orthorhombic MoW2Si6 [C222], (001)-plane biaxial strain: +1% by PBE => strain energy 3.450 meV/atom, avg. in-plane stress (+ = tension) 3.896 GPa